{"compound": "ScCuSnS3 (scandium copper tin sulfide)", "space_group": "Cmc21, orthorhombic", "system": "neutral missing Sn atom, relative to the pure elements, supercell of 36 atoms", "method": "hybrid DFT (HSE06)", "remark": "doubtful: it includes the strain energy of another functional's geometry", "defect formation enthalpy ΔHf [eV]": 1.80}
{"compound": "intermetallic Mg6Ir", "space_group": "Cmcm, orthorhombic", "system": "neutral missing Ir atom, cell size N_atoms = 42", "method": "hybrid DFT (HSE06)", "electronic DOS in a window of about ±0.4 eV centered on the Fermi energy [states/eV per atom]": 0.360}